N12 gives V3Cu2 (I4/mmm) a volume per atom of 12 Å³ per atom.
DFT-PBEsol predicts that orthorhombic Cu3TaS2Te2 (Cmm2) has a volume per atom of 23 Å³ per atom.